{"formula": "thermal ALD of CuAl2 on Al/Cu-terminated θ-CuAl2(101) from Cu(P(CH3)3)(acac), then AlH(CH3)2", "case": "doses: 10 Pa for 2 s then 100 Pa for 10 s, with 5 s purges, acac: acetylacetonate", "xc": "a mean-field microkinetic model on r2SCAN+rVV10//rev-vdW-DF2 (worse than guessing on published processes)", "remark": "this model missed its lab check; growth from the precursor alone may be false; the precursor already loosens a ligand as it lands; the model has no sink for the precursor's carbon, so any that stays limits growth; saturation is unsure, as dense layers rebuild the surface; the cycles deposit an excess of the co-reactant's metal, off the film's composition, with solid Al2O3 favoured; the co-reactant alone keeps depositing its own metal", "net Al GPC at 300 °C [atoms/nm²]": 150000, "net Cu GPC at 300 °C [atoms/nm²]": 3.0, "net Al GPC at 400 °C [atoms/nm²]": 580000, "net Cu GPC at 400 °C [atoms/nm²]": 1.4}
{"formula": "thermal ALD of NiAl on Al-terminated NiAl(100) from Ni(Me-amd)2, then Al(CH3CH(CH2)CH3)3", "case": "doses: 10 Pa for 2 s then 100 Pa for 10 s, with 5 s purges, Me-amd: N,N'-dimethylacetamidinate", "xc": "a mean-field microkinetic model on optB88-vdW//rev-vdW-DF2 (worse than guessing on published processes)", "remark": "this model missed its lab check; growth from the precursor alone may be false; the precursor already loosens a ligand as it lands; the model has no sink for the precursor's carbon, so any that stays limits growth; saturation is unsure, as dense layers rebuild the surface; growth, off the film's composition, with solid C favoured; the co-reactant alone keeps depositing its own metal; not yet steady", "net Al GPC at 300 °C [atoms/nm²]": 0.60, "net Ni GPC at 300 °C [atoms/nm²]": 0.97}